With HSE06 hybrid DFT, we obtain for the (101̄0) surface plane of Hf2 Zr7 [No. 189] (14.9 Å thick) a work function φ of 4.28 eV.
With r²SCAN+D3(BJ), we obtain for the (112̄0) surface plane of C1 Sn1 Y2 [No. 166] (3.6 Å thick) a work function φ of 2.71 eV.
Calculations on the (110) surface of Ta2Mo [I4/mmm] (9.1 Å film) with HSE06 hybrid DFT yield a work function φ of 4.80 eV.
Calculations on a (001) film of CoPt (about 7 Å thick, with Ni for the outermost Pt) with HSE06 hybrid DFT (remark: doubtful) yield a work function φ of 3.65 eV.
With WC, we obtain for the Cl_Br defect in a sheet of Br2 La1 (site fraction 1/24) (remark: doubtful: the cells may differ in a second way, such as a distortion that only some of them made, so their differences needn't come from the stated change) a work function φ of 3.99 eV.
With MS-PBEl, we obtain for the (0 0 1) surface plane of Pd3 Ta1 [No. 59] (9.7 Å thick) a work function φ of 4.70 eV.
Calculations on the (101) surface of PrCo2B2 [I4/mmm] (9.9 Å film) with PBEsol+SOC yield a work function φ of 4.75 eV.
Calculations on the (101̄0) surface plane of MAX-phase V₂GaC (12.6 Å thick) with r²SCAN+SOC yield a work function φ of 4.01 eV.
Calculations on the (0 1 0) surface plane of Ir1 Si1 Y1 [No. 62] (6.3 Å thick) with HSE06 hybrid DFT yield a work function φ of 4.03 eV.
Calculations on a film, in (101̄0) orientation, of Al6 Cu3 Sr2 (≈13-Å-thick layer, indices in the ordered crystal's lattice basis) with r2SCAN meta-GGA yield a work function φ of 2.99 eV.
Calculations on the (010) surface of Nb2Co3Ag [Ama2] (4.1 Å film) with HSE06 hybrid DFT (remark: doubtful) yield a work function φ of 3.90 eV.
With DFT-LDA, we obtain for the (110) surface of L10 FeNi [P4/mmm] (3.5 Å film) a work function φ of 4.58 eV.
With r2SCAN meta-GGA, we obtain for the (0 1 0) surface plane of ordered In₀.₆Al₀.₄P [No. 12] (5.6 Å thick) a work function φ of 4.64 eV.
With DFT-LDA, we obtain for the (112̄0) surface plane of Ir3 Ru1 [No. 166] (4.0 Å thick) a work function φ of 4.59 eV.
With r2SCAN meta-GGA, we obtain for a film, in (100) orientation, of Ga3 Mn2 Ti1 (~8 Å thick ({110} of the parent tetragonal lattice), outermost Ga replaced by Sn) (remark: doubtful) a work function φ of 3.98 eV.
With r²SCAN+rVV10, we obtain for the (10-11) surface of Ti6Ni7 [R-3m] (8.1 Å film) a work function φ of 4.08 eV.